Calculated properties

MS2 run on Co2Mn(0001) surface (space group P-3m1), 11.9 Å thin film (remark: doubtful: it includes the strain energy of another functional's geometry) finished: E_surf = 2.6 J/m2
PBEsol run on ordered Ba0.8Sr0.2, (100) film, ~11 Å slab cut parallel to {210} of the cubic parent structure, with Cs occupying the outermost Ba sites finished: average nearest-neighbor distance ⟨dNN⟩ = 4.232 angstrom, z_max − z_min of the atomic positions = 11.39 angstrom, distance from a substituted site to the nearest host atom in the film = 4.710 angstrom
PBE run on Cu2Pt(100) surface (space group C2/m), 11.9 Å thin film finished: E_surf = 1.7 J/m2
PBE run on SnSi2(110) surface (space group Imma), slab thickness 3.9 Å, H-passivated finished: VBM depth below vacuum = 5.8 eV
HSE06@PBE run on KAlTe2 (space group I4/mcm), (101) surface, 8.0 Å film finished: E_vac − E_CBM = 2.4 eV
HSE06 run on thortveitite-type magnesium diarsenate(110) surface (space group C2/m), 10.3 Å thin film finished: VBM depth below vacuum = 9.0 eV
PBE0@PBE run on ordered Sn0.5Ge0.5O2 (space group Pmn2_1) finished: calculated largest gap near EF = 3.237 eV, calculated HOMO-LUMO gap = 3.237 eV
r²SCAN run on Th3B2C3 (space group P2/m) finished: density of electronic states g(E) within roughly 0.2 eV on either side of the Fermi level = 0.316 states/eV per atom